{"compound": "indium zinc oxide (amorphous, 1 In per 2 Zn)", "system": "O atom (neighbours Zn at 1.98 Å (which has 4 O), Zn at 2.10 Å (4 O), In at 2.11 Å (5 O), In at 2.15 Å (5 O)), pristine, quenched model 6, 1 eV broadening, energies calibrated against the measured ZnO peak", "method": "r2SCAN with a full core hole", "remark": "such values missed their lab check; a learned potential made the glass", "onset energy of the oxygen K-edge NEXAFS spectrum at the 0.25 Mb level [eV]": 531.81, "O K-edge XAS intensity-weighted average energy (IWAE, 528–548 eV) [eV]": 538.28, "O K-edge XANES peak energy (peak 1 of 2) [eV]": 534.8, "O K-edge photoabsorption peak location (no. 2 of 2) [eV]": 537.7}
{"compound": "polar o-Hf0.5Zr0.5O2 with 12.5% of the cations replaced by Tb and 3.12% of the O sites left vacant as compensation", "system": "zero stress, single Hf14Zr14Tb4O62 SQS, lowest-energy unconstrained switching path found, 32 f.u. reversed", "method": "HSE06 on r2SCAN+rVV10 geometries", "remark": "not checked against measurements", "polarisation switching barrier [meV per formula unit]": 71.5}
{"compound": "decomposition of Al(CH3)2Cl* to Al(CH3)Cl* + CH3* on hfac-covered Al-terminated θ-CuAl2(001) at 2.2 hfac/nm²", "system": "1.83 nm² cell, hfac: hexafluoroacetylacetonate", "method": "r2SCAN+rVV10//rev-vdW-DF2", "remark": "the same calculation in rev-vdW-DF2 missed its lab check on clean surfaces' barriers; the layer has a lower arrangement that the search missed; counts from the reactant's rearranged layer; the top may be too high, as its layer is in a higher form than the reactant's; the search may have missed a lower arrangement of the layer", "transition-state energy referenced to the vapour-phase reactant [eV]": -0.55}
{"compound": "amorphous In-Ga-Zn oxide (In:Ga:Zn = 1:3:2)", "system": "O atom (neighbours Ga at 1.87 Å (which has 4 O), Ga at 1.88 Å (4 O), In at 2.16 Å (5 O); 2.72 Å from the defect) at an O vacancy (charge +2; the missing O was bonded to 2 In and 1 Ga; nearest metals In at 2.2 Å, Ga at 2.8 Å, In at 3.0 Å, Zn at 3.2 Å and Ga at 3.3 Å)", "method": "r2SCAN ΔSCF", "remark": "not checked against measurements; a learned potential made the glass; without the cell's charged background, about 0.2 eV higher per unit of positive charge", "O 1s BE shift vs. mean O BE of the defect-free film [eV]": 0.72}
{"compound": "amorphous Si3N4 surface with F and NH densities of 4.3 and 4.3 nm⁻², respectively", "system": "Al atom (bonded to 3 C, and to N of the surface) of intact adsorbed AlMe3, surface coverage 0.86 nm⁻²", "method": "PBEsol ΔSCF on r2SCAN+rVV10 geometries", "remark": "not checked against measurements; one small patch, and a learned potential made the glass; the surface is metastable, as it has a lower form", "Al 2p3/2 binding energy shift relative to Al bonded to 3 C in gas-phase trimethylaluminum [eV]": -2.64}
{"compound": "amorphous InGaZnO4 of low density (5.53 g/cm³)", "system": "O atom (neighbours Zn at 1.90 Å (which has 4 O), Ga at 1.96 Å (6 O), In at 2.09 Å (6 O)), defect-free, quenched sample 7, 1 eV broadening, energy scale calibrated to ZnO's measured peak", "method": "r2SCAN with a full core hole", "remark": "such values missed their lab check; a learned potential made the glass", "onset energy of the oxygen K-edge NEXAFS spectrum at the 0.25 Mb level [eV]": 531.35, "O K-edge XAS intensity-weighted average energy (IWAE, 528–548 eV) [eV]": 538.76, "O K-edge XANES peak energy (peak 1 of 5) [eV]": 533.7, "O K-edge photoabsorption peak location (no. 2 of 5) [eV]": 537.0, "E_peak (O K-edge absorption, peak 3 of 5) [eV]": 539.2, "energy position of peak 4 of 5 in the O K-edge X-ray absorption near-edge structure [eV]": 541.4}
{"compound": "hydroxyl-covered wurtzite-type ZnO(0001) bearing 5.6 bridge-bonded OH groups per square nanometer", "system": "surface Zn atom (bonded to 3 O, and to O of the adsorbate; 1.2 Å below the adsorbate-free surface's top heavy atom; one of 2 alike) beside intact adsorbed H2O2, surface coverage 0.92 nm⁻²", "method": "PBEsol ΔSCF on r2SCAN+rVV10 geometries", "remark": "the slab has an unscreened polarization field; the slab's own field lowers the top's lines by roughly 0.2 eV against the substrate's; its calibration, in a metal, may not carry over; at best metastable, as a reacted form is lower; a bond of the surface opens", "BE(Zn 2p3/2) relative to E_vac of the surface prior to adsorption (single-line experimental calibration) [eV]": 1024.15}
{"compound": "formation of [TiO(C4H6O5)(H2O)4]²⁺ from [TiO(H2O)5]²⁺ and C4H6O5 in aqueous solution with release of H2O", "system": "ligand, in any protonation state: L-malate", "method": "PBE0-D3(BJ)/SMD//B3LYP-D4 with no outer waters", "remark": "not checked against measurements, and ωB97M-V/SMD's mean absolute error on binding constants is 9.3 log units", "log_10 K (25 °C)": -1.2}
{"compound": "anatase TiO2", "space_group": "I4_1/amd", "system": "substitutional chromium impurity at the titanium site (Cr_{Ti}), total magnetization (μB): 1 for q = +3, 2 for q = +2", "method": "HISS", "remark": "the same atoms are lower as another defect; the spin is unsure; such values missed their lab check", "vertical photoluminescence energy for electron capture at charge +3 [eV]": 2.48}
{"compound": "clean (111) surface of copper", "system": "C atom (bonded to 3 H and C; one of 2 alike) of intact adsorbed ZnEt2, surface coverage 0.67 nm⁻²", "method": "PBEsol ΔSCF on r2SCAN+rVV10 geometries", "remark": "not checked against measurements; at best metastable, as a reacted form is lower", "C 1s core-level shift vs. C bonded to 3 H and C in gaseous DEZ (adsorbate-free surface work function added) [eV]": -1.44}
{"compound": "alpha-Al2O3", "space_group": "R-3c", "system": "substitutional calcium impurity at the aluminum site paired with an oxygen vacancy (Ca_{Al}–V_{O}), charge state 0, total spin 1/2, approximate point group C1", "method": "DD-PBE0 on HSE06 geometries", "integrated spin density summed over all Al sites [electrons]": 0.53, "integrated spin density summed over all Ca sites [electrons]": 0.18, "integrated spin density summed over all O sites [electrons]": 0.29}
{"compound": "ion-pair production in the gas phase (e + Se(CF3)2 → CF3⁺ + Se(CF3)⁻ + e)", "method": "CCSD(T)//ωB97X-D3(BJ)", "remark": "not checked against measurements", "thermochemical onset at 0 K [eV]": 8.77}
{"compound": "intermediate in the gas-phase ligand-exchange reaction MoBr4 + BCl3 → MoBr3Cl + BBrCl2", "system": "on the triplet surface, with both reactant-side and product-side bonds", "method": "r2SCAN-D4//ωB97X-D3(BJ)", "remark": "not checked against measurements", "H_rel (298 K, separated reactants as zero) [kJ/mol]": 17.4}
{"compound": "gaseous LaEt2(NH2)", "system": "name: amidodiethyllanthanum", "method": "binary-encounter-Bethe (BEB) theory on G0W0 levels//ωB97X-D3(BJ)", "remark": "not checked against measurements", "total electron-impact ionization cross section at 50 eV [Å²]": 22.3, "total electron-impact ionization cross section at 70 eV [Å²]": 23.0, "total electron-impact ionization cross section at 100 eV [Å²]": 21.9, "total electron-impact ionization cross section at 200 eV [Å²]": 16.9, "total electron-impact ionization cross section at 500 eV [Å²]": 9.67, "total electron-impact ionization cross section at 1000 eV [Å²]": 5.80}
{"compound": "Ir(acac)3* -> Ir(CH3C(O)CC(CH3)O)(acac)2* + H* on Ir(211), Si precoverage 2.2 per nm²", "system": "1.82 nm² cell, acac: acetylacetonate", "method": "rev-vdW-DF2", "remark": "this method missed its lab check on clean surfaces' barriers; the barrier may be far too high, as the path may not begin at the reactant's lowest pose", "activation energy from the adsorbed reactant [eV]": 0.93, "transition-state energy referenced to the vapour-phase reactant [eV]": -1.99}
{"compound": "Ag at the Σ3 (111)[1-10] STGB in bcc W", "system": "substitutional (W replaced), solute loading 5.75 atoms per nm²", "method": "r2SCAN + Landauer transport", "remark": "this method missed its lab check on pure metals' clean boundaries; may not be converged", "RA_doped − RA_clean [fΩ m²]": 0.38, "specific resistance [fΩ m²]": 1.85, "mean electron reflection probability [%]": 61.0, "ballistic Landauer conductance per unit area [×10¹⁵ S/m²]": 0.3293}
{"compound": "amorphous In-Ga oxide (In:Ga = 2:1)", "system": "O atom (bonded to 3 In and 1 Ga at 1.91 to 2.63 Å), defect-free, quenched sample 8", "method": "HSE06 on r2SCAN geometries", "remark": "such values missed their lab check; a learned potential made the glass", "¹⁷O quadrupolar coupling constant C_Q [MHz]": 3.77}
{"compound": "Mo replacing Si at the (112)[1-10] STGB in C11b WSi2", "system": "Γ = 1/0.82 atoms/nm²", "method": "RPBE", "remark": "not checked against measurements; the solute relaxes over 1 Å off that site", "segregation energy at the most stable site, relative to a substitutional site in bulk WSi2 (negative = favorable segregation) [eV]": -2.65}
{"compound": "Al-site Mn in the Σ5 (210)/[001] symmetric tilt GB of RuAl with the CsCl structure", "system": "areal solute density 0.84 atoms/nm²", "method": "PBEsol + Landauer transport", "remark": "the same calculation in r2SCAN missed its lab check on pure metals' clean boundaries; what a magnetic solute adds depends strongly on the functional; may not be converged", "RA_doped − RA_clean [fΩ m²]": 0.080, "specific resistance [fΩ m²]": 1.78, "mean electron reflection probability [%]": 70.4, "ballistic Landauer conductance per unit area [×10¹⁵ S/m²]": 0.3960}
{"compound": "amorphous HfO2 with 6.7 OH per nm², then modified (OH replaced by Cl: 6.7 per nm²)", "system": "recoil ejection of HfCl from the surface, kick along the outward normal to the group HfCl as a whole, which has 2 Hf-O and 3 Hf-Cl bonds to the surface and whose Hf lies 2.37 Å below the highest atom, 1.19 nm² cell at 0 K, one trajectory after a recoil of 15.26 eV", "method": "r2SCAN molecular dynamics", "remark": "a learned potential made the glass", "ΔE_pot at 158.71 fs [eV]": 10.57, "ΔE_pot at 197.01 fs [eV]": 10.37, "ΔE_pot at 240.72 fs [eV]": 11.07}
{"compound": "TiF(OH)4²⁻ (aq)", "system": "trigonal bipyramidal, doublet", "method": "ωB97M-V/SMD//B3LYP-D4 with no outer waters", "IAO net charge q(Ti) [e]": 1.33, "intrinsic atomic orbital (IAO) partial charge of the F ligand [e]": -0.75, "IAO charge per coordinated OH group (avg.) [e]": -0.65, "partial charge on the most positive H atom from intrinsic atomic orbital analysis [e]": 0.373, "electron spin population at the titanium centre": 0.96}
{"compound": "aqueous-phase conversion of [V(H2O)6]³⁺ to [V(C6H4O2)(H2O)4]⁺ by uptake of C6H4O2²⁻ and loss of 2 H2O", "system": "ligand, in any protonation state: catecholate", "method": "PBE0-D3(BJ)/SMD//B3LYP-D4 with 12 explicit outer waters", "remark": "the same calculation in ωB97M-V/SMD missed its lab check; the method's mean absolute error on like measurements is 3.3 log units", "log10 K_assoc at T = 25 °C": 24.1}
{"compound": "clean (111) surface of aluminum", "system": "C atom (in C5H5Co; bonded to H, 2 C and Co; one of 5 alike) of the adsorbed product of the step CoCp2 → Co(C5H5)* + C5H5*, surface coverage 0.91 nm⁻²", "method": "r2SCAN on r2SCAN+rVV10 geometries", "remark": "the product may have lower forms", "ground-state partial charge on C from Bader analysis [e]": -0.14, "net Bader charge of the core-ionized carbon atom, core-hole charge included [e]": -1.25, "screening electrons gained by the adsorbate with the core hole (Bader count, which overstates charge transfer)": 0.72, "spread of the C 1s initial-state shifts across like atoms (highest minus lowest) [eV]": 0.08}
{"compound": "PtSSe on ZrS2 with the S plane at the interface (S-Pt-Se upward), sliding from AbC AbC to AbC BcA stacking", "system": "bottom-up stacking notation, uppercase anions, strained into a commensurate 1×1 cell", "method": "rev-vdW-DF2", "remark": "not checked against measurements; sensitive to the choice of valence shells", "interlayer binding energy (AbC AbC stacking) [meV Å⁻²]": 21.07, "energy barrier for sliding out of AbC AbC stacking [meV per unit cell]": 41.36, "ΔE_b/A for sliding out of AbC AbC stacking [meV Å⁻²]": 3.599, "interlayer sliding barrier out of the AbC BcA stacking [meV per unit cell]": 5.26, "maximum interlayer shear stress for sliding out of AbC AbC stacking [MPa]": 719}